First-principles data

Q: What does r²SCAN+U+rVV10 give for MnO$_2$ (space group R-3m)?
A: The hole eff. mass (ab plane) is 3.1 m₀ and the effective hole mass along the crystallographic c axis is 17 m₀.

Task: estimate the r²SCAN+rVV10 result for La$_4$PtN$_2$Te$_2$ (space group C2/m).
Answer: m$_h$* (6° from a) 0.45 m₀, m$_h$* along b 1.4 m₀ and effective mass of holes at 6° to the ab-plane normal 1.9 m₀

Task: estimate the r2SCAN result for NaBeB$_3$O$_6$ (space group Pna2$_1$).
Answer: effective hole mass along the crystallographic c axis 7.9 m₀, m$_h$* along b 9.3 m₀ and hole effective mass along a 24 m₀

Q: What does r2SCAN give for BaY$_2$PdO$_5$ (space group P4/mbm)?
A: The hole eff. mass (ab plane) is 3.4 m₀ and the effective hole mass along the crystallographic c axis is 2.4 m₀.

Task: estimate the r2SCAN result for KBeInF$_6$ (space group P2$_1$/m).
Answer: m$_h$* (15° from a) 9.3 m₀, m$_h$* along b 11 m₀ and effective mass of holes at 15° to the ab-plane normal 13 m₀

Q: What does r²SCAN+rVV10 give for LiTl2GaI4 (space group P2/m)?
A: The m$_h$* along b is 0.27 m₀, the m* of holes at 9° from the c-axis is 0.33 m₀ and the hole effective mass m$_h$* at 9° from the (100) normal is 0.43 m₀.

Q: What does r2SCAN give for tetragonal PbTiO$_3$ (space group P4mm)?
A: The hole eff. mass (ab plane) is 0.46 m₀ and the effective hole mass along the crystallographic c axis is 1.1 m₀.

Q: What does r²SCAN+rVV10 give for C$_3$H$_5$NO (space group P2$_1$/c)?
A: The m$_h$* along b is 13 m₀, the m* of holes at 14° from the c-axis is 14 m₀ and the hole effective mass m$_h$* at 14° from the (100) normal is 27 m₀.